Computed values

Sc7Co2S2 (space group Imm2, No. 44), (0 1 0) surface plane, thickness t = 13.5 Å / r2SCAN+rVV10 / DOS near EF (about ±0.2 eV): 0.868 states/eV per atom
LaYO3 (space group P-6m2) / DFT (r2SCAN) / lattice constant a: 6.158 Å / c: 3.149 Å
MgBiS2Br (space group C2/m, No. 12), (1 0 0) surface plane, thickness t = 18.9 Å / HISS (remark: doubtful: it includes the strain energy of another functional's geometry) / γ_surf: 0.35 J m-2
In7GaAs8 (space group I-4m2, No. 119), phosphorus dopant on an arsenic site (next to 4 In), substitution level 1/16 / hybrid DFT (HSE06) (remark: doubtful: it includes the strain energy of another functional's geometry) / substitutional energy: 0.07 eV
Pt4Pd5In4 (space group P-1, No. 2) / hybrid DFT (HSE06) / DOS near EF (about ±0.4 eV): 0.319 states/eV per atom
Y2Nb2C3 (space group P-1, No. 2), neutral nitrogen interstitial, 35-atom supercell, referenced to the pure elements / DFT (r2SCAN) / E_form: -2.66 eV
AuSn2 (space group C2/c, No. 15), (0 0 1) surface plane, thickness t = 6.4 Å / DFT (r2SCAN) / avg. NN distance rNN: 2.774 Å / slab thickness d between the centres of the outermost atoms: 5.202 Å / closest atom–atom distance: 2.726 Å
ZrSi2 (space group Cmcm), (100) surface, 9.2 Å film / PET-OMAD-S (machine-learned potential) / γ_surf: 1.97 J m-2
Hf3Zr2CN4 (space group I4mm, No. 107) / PET-OMat-S (machine-learned potential) (remark: without LO-TO splitting) / highest-frequency Γ mode without LO–TO splitting: 573 cm^-1
CoAlSi (space group P21/m, No. 11), neutral silicon-on-cobalt antisite defect, periodic cell with 36 atoms / HLE17 / DOS near EF (about ±0.4 eV): 0.416 states/eV per atom
NaBeP (space group P-6m2, No. 187), (11-20) surface plane, thickness t = 9.1 Å / hybrid DFT (HSE06) / calculated smallest direct gap: 1.765 eV
Y2Rh2In (space group C2/m, No. 12), scandium dopant on an yttrium site, substitution level 1/12 / SevenNet-l3i5 (machine-learned potential) / substitutional energy: 0.17 eV
MgAgAs-type TmAuSn, (1 1 0) surface plane, thickness t = 4.7 Å / PBEsol+SOC / γ_surf: 1.04 J m-2
Hf2FeCu (space group P4/mmm, No. 123) / DFT (r2SCAN) / incompressibility: 138 GPa
ZrNbSb (space group Pnma, No. 62), (1 0 0) surface plane, thickness t = 7.3 Å / hybrid DFT (HSE06) / calculated band gap: 0.00 eV
NbMo2RuN4 (space group P3m1, No. 156), neutral ruthenium-on-molybdenum antisite defect (site 2 of 2), periodic cell with 32 atoms / DFT-PBEsol / DOS near EF (about ±0.4 eV): 0.540 states/eV per atom
La3Y2Au3 (space group Immm) / PET-OMAD-S (machine-learned potential) / E_f: -0.62 eV/atom
Ga7AlN6P2 (space group Cm, No. 8), neutral aluminum-on-gallium antisite defect (site 6 of 7), 32-atom supercell, referenced to the pure elements / r2SCAN+SOC (remark: doubtful: it includes the strain energy of another functional's geometry) / E_form: -1.19 eV
SrO2 (space group Immm, No. 71), (1 1 0) surface plane, thickness t = 9.1 Å / hybrid DFT (HSE06) / avg. NN distance rNN: 1.830 Å / slab thickness d between the centres of the outermost atoms: 7.107 Å / closest atom–atom distance: 1.470 Å
La2Ni2GeSi (space group P-6m2, No. 187), (11-20) surface plane, thickness t = 4.1 Å / HISS / E_vac − EF: 3.74 eV
AgBiF4 (space group P4/mmm), (101) surface, 13.0 Å film / LAK / E_vac − E_CBM: 4.06 eV
CaPb2Te3 (space group Immm, No. 71) / SevenNet-0 (machine-learned potential) / Hill shear modulus: 19.88 GPa / Young's modulus (Voigt–Reuss–Hill average): 50.41 GPa / Poisson's ratio (Voigt–Reuss–Hill average): 0.268 / polycrystalline longitudinal sound velocity: 3.067 km/s / polycrystalline transverse sound velocity: 1.727 km/s / elastic Debye temperature θD: 175.3 K
MgCdZnS3 (space group P63mc, No. 186) / DFT-PBEsol / incompressibility: 64 GPa
ScZr2Fe (space group Pnma, No. 62), (1 1 0) surface plane, thickness t = 7.7 Å / DFT-PBEsol / γ_surf: 1.86 J m-2